DFT results

[r2SCAN+rVV10] monoclinic ordered Ba0.5Ca0.5LaTe2 (No. 10): interband imaginary permittivity ε″ at 0.5 eV = 7.5, interband imaginary permittivity ε″ at 0.75 eV = 3.5, interband imaginary permittivity ε″ at 1 eV = 1.6, interband imaginary permittivity ε″ at 1.25 eV = 1.9, interband imaginary permittivity ε″ at 1.5 eV = 2.3, interband imaginary permittivity ε″ at 2 eV = 1.6
[r2SCAN] SrAuAl6 (P4/mmm): interband imaginary permittivity ε″ at 0.5 eV = 36, interband imaginary permittivity ε″ at 0.75 eV = 28, interband imaginary permittivity ε″ at 1 eV = 32, interband imaginary permittivity ε″ at 1.25 eV = 25, interband imaginary permittivity ε″ at 1.5 eV = 23, interband imaginary permittivity ε″ at 2 eV = 22